compound & case & theory & remark & energy relative to the antipolar Pbca film [meV per formula unit] \\
\hline
La-doped tetragonal (P42/nmc) ZrO₂ with La on 12.5% of cation sites and compensating vacancies on 3.12% of O sites & clamped to the polar phase's (111) plane at -2% biaxial strain, in its own lowest orientation, one quasi-random Zr28La4O62 cell & HSE06 on r²SCAN+rVV10 geometries & the same calculation in r2SCAN+rVV10 missed its lab check; the tetragonal cell is distorted, and is tetragonal only on average & -52.1 \\